First-principles data

ωB97M-V//ωB97X-D3(BJ) predicts that the dissociation of BHFCl into BFCl and H in the gas phase (remark: not checked against measurements) has a bond dissociation energy at 0 K of 4.57 eV.
CCSD(T)//ωB97X-D3(BJ) gives the gas-phase dissociation tBuSH → (CH3)2CSH + CH3 (parent molecule: tert-butanethiol) (remark: not checked against measurements) a bond dissociation energy at 0 K of 3.54 eV.
r2SCAN-D4//ωB97X-D3(BJ) gives cleavage of the InF–NH2 bond in gas-phase InF(NH2) (remark: not checked against measurements) a bond dissociation energy at 0 K of 0.88 eV.
B2GP-PLYP-D3(BJ)//ωB97X-D3(BJ) gives the gas-phase dissociation GeMe2(SiH3) → GeMe2 + SiH3 (remark: not checked against measurements; a structure keeps a stray imaginary mode) a bond dissociation energy at 0 K of 1.95 eV.
ωB97M-V//ωB97X-D3(BJ) predicts that the gas-phase dissociation SnMe3(OAc) → SnMe2(OAc) + CH3 (remark: not checked against measurements) has a bond dissociation energy at 0 K of 2.98 eV.
B2GP-PLYP-D3(BJ)//ωB97X-D3(BJ) gives the gas-phase dissociation CHF2CF2CH2F → CHF2CF2 + CH2F (parent molecule: 1,1,2,2,3-pentafluoropropane) (remark: not checked against measurements) a bond dissociation energy at 0 K of 3.93 eV.
ωB97M-V//ωB97X-D3(BJ) predicts that the gas-phase dissociation GaH(NMe2)2 → GaH(NMe2) + NMe2 (remark: not checked against measurements) has a bond dissociation energy at 0 K of 3.18 eV.
PBE0-D3(BJ)//ωB97X-D3(BJ) predicts that the gas-phase dissociation Ir(OMe)3 → Ir(OMe)2 + OCH3 (remark: not checked against measurements; a ground state's spin is unsure) has a bond dissociation energy at 0 K of 2.69 eV.